Computed values

Within PBEsol on HSE06 geometries, Ti(Hf)–F(i) in monoclinic hafnium oxide (charge -2, spin 1/2, about C1 symmetry, nucleus: Hf with 7 O at 2.06 to 2.24 Å, 3.37 Å from the atom with the most spin) (remark: hardly checked against measurements for such a metal; the isotropic part lacks core polarization) is found to have a ¹⁷⁷Hf Fermi contact hyperfine interaction of 11.6 MHz and a ¹⁷⁷Hf anisotropic hyperfine parameter b (A∥ = a + 2b) of -0.30 MHz.